Computed values

Formula  Case  Theory  Remark  Result
amorphous-phase InGaZnO<sub>4</sub>  O atom (bonded to 1 In, 2 Ga and 1 Zn; 3.16 Å from the defect) at an O vacancy (charge 0; the missing O was bonded to 2 In and 1 Ga; nearest metals Ga at 1.7 Å, In at 1.9 Å, In at 2.7 Å, In at 3.5 Å and In at 3.6 Å)  LAK on r2SCAN geometries  such values missed their lab check; a learned potential made the glass  nuclear quadrupole coupling constant C_Q of ¹⁷O 3.84 MHz
amorphous In-Ga-Zn oxide (In:Ga:Zn = 5:1:3)  O atom (bonded to 4 In; 2.93 Å from the defect) at an O vacancy holding one H (charge +1; as H on metal; the missing O was bonded to 3 In and 1 Zn; nearest metals In at 2.0 Å, In at 2.2 Å, Zn at 2.2 Å, In at 2.7 Å and In at 3.5 Å)  HSE06 on r2SCAN geometries  such values missed their lab check; a learned potential made the glass  nuclear quadrupole coupling constant C_Q of ¹⁷O 3.35 MHz
amorphous In-Zn oxide (In:Zn = 1:1)  O atom (bonded to 3 In and 1 Zn; 3.45 Å from the defect) at an O vacancy (charge +2; the missing O was bonded to 1 In and 3 Zn; nearest metals Zn at 2.0 Å, Zn at 2.2 Å, Zn at 2.5 Å, In at 2.6 Å and Zn at 3.4 Å)  LAK on r2SCAN geometries  such values missed their lab check; a learned potential made the glass  nuclear quadrupole coupling constant C_Q of ¹⁷O -1.71 MHz
amorphous Ga-Zn-O with Ga:Zn = 1:1  O atom (bonded to 2 Ga at 1.78 Å), quenched structure 1, no defects  r²SCAN  such values missed their lab check; a learned potential made the glass  nuclear quadrupole coupling constant C_Q of ¹⁷O -4.97 MHz; asymmetry parameter η of the electric field gradient tensor 0.89
amorphous In-Ga-Zn-O (In:Ga:Zn = 1:3:2)  O atom (bonded to 1 In, 1 Ga and 1 Zn at 1.82 to 2.11 Å), quenched structure 5, no defects  LAK on r2SCAN geometries  such values missed their lab check; a learned potential made the glass  nuclear quadrupole coupling constant C_Q of ¹⁷O 4.93 MHz
amorphous In-Ga-Zn oxide (In:Ga:Zn = 2:1:2)  O atom (bonded to 3 In and 1 Ga at 2.14 to 2.28 Å), defect-free, quenched sample 4  HSE06 on r2SCAN geometries  such values missed their lab check; a learned potential made the glass  nuclear quadrupole coupling constant C_Q of ¹⁷O 3.24 MHz
amorphous-phase Ga<sub>2</sub>O<sub>3</sub>  O atom (bonded to 3 Ga at 1.83 to 1.93 Å), quenched structure 1, no defects  HSE06 on r2SCAN geometries  such values missed their lab check; a learned potential made the glass  nuclear quadrupole coupling constant C_Q of ¹⁷O 5.91 MHz
amorphous In-Ga-Zn oxide (In:Ga:Zn = 2:1:3)  O atom (bonded to 1 In, 1 Ga and 2 Zn at 1.87 to 2.18 Å), defect-free, quenched sample 1  HSE06 on r2SCAN geometries  such values missed their lab check; a learned potential made the glass  nuclear quadrupole coupling constant C_Q of ¹⁷O 2.10 MHz